Calculated properties

Calculations on a surface N atom (bonded to 2 Si, and to Hf of the adsorbate; 1.5 Å below the adsorbate-free surface's top heavy atom) beside the adsorbed product of the step N-H* + HfBr4 → N-HfBr3* + HBr on β-Si3N4(0001) termination carrying 6.0 NH2 + 6.0 NH per nm² (adsorbate coverage of 0.67 per nm²) with HSE06 ΔSCF on r2SCAN+rVV10 geometries (remark: its lab check passed, but had no case like this; the product may have lower forms) yield a N 1s binding energy (referenced to the vacuum level of the adsorbate-free surface, calibrated to one measured line) of 399.93 eV and a N 1s binding energy shift relative to the substrate peak of -0.50 eV.